Computed values

DFT (r2SCAN) run on cubic CrMo in Pm-3m finished: mean net atomic charge of Mo from Bader analysis = -0.19 e, mean net atomic charge of Cr from Bader analysis = 0.19 e
DFT (r2SCAN) run on tetragonal RhRb2F5 in P4/mmm finished: calculated electronic band gap = 0.83 eV
r2SCAN+rVV10 run on monoclinic Co2NiSe6 in C2/m finished: plasma frequency = 2.93 eV, root-mean-square Fermi velocity = 3.79 ×10⁵ m/s, figure of merit ρ0λ = 23.8 ×10⁻¹⁶ Ω m², ħω_p,min = 1.83 eV, max. plasma freq. = 3.82 eV, electrical resistivity times electron mean free path (ρ·λ) for transport along the best axis = 14.9 ×10⁻¹⁶ Ω m²
DFT (r2SCAN) run on trigonal DyBaIO6 in P312 finished: O 2p electron count per atom (filled states) = 5.0, oxygen 2p band centre (filled states only, valence band top at zero) = -1.87 eV